Computed values

1. Sn2TaSe4Te2 (space group P3m1): DFT (LDA) DOS within ~0.2 eV of E_F 0.612 states/eV per atom
2. CoPd2PtTe6 (space group R-3), under 2 GPa pressure: SOGGA (remark: doubtful) DOS within ~0.2 eV of E_F 0.463 states/eV per atom
3. C5H8N4O4 (space group Cc): DSH computed E_g 7.5 eV
4. WPt2Se4STe (space group Cm): hybrid DFT (HSE06) (remark: doubtful: it includes the strain energy of another functional's geometry) ΔH_f -0.3 eV per atom
5. Nb4Co4SiGe3 (space group P-43m): DFT (PBEsol) ΔH_f -0.6 eV per atom
6. Mn3Co2Ni7 (space group Pmmm): DFT (PBEsol) V/N 11 Å3/atom
7. Sr2SnTe3 (space group P-3m1): r2SCAN50 V/N 36 Å3/atom
8. MgPbP2 (space group I-42d): DFT (PBEsol) effective mass of electrons 0.06 m0
9. Zr6Ge2N (space group P-31m), (11-20) in-plane biaxial strain of -1%: DFT (PBEsol) V/N 20 Å3/atom
10. KScC2O6 (space group R-3), using the KTlC2O6 cell parameters: DFT (PBEsol) median photon energy hν for optical transitions 9.108 eV
11. Pt2In (space group Fm-3m), at 15 GPa: r2SCAN+SOC V/N 18 Å3/atom
12. C28H18P6 (space group P-1): DFT (LDA) (remark: doubtful: it includes the strain energy of another functional's geometry) ΔH_f 0.2 eV per atom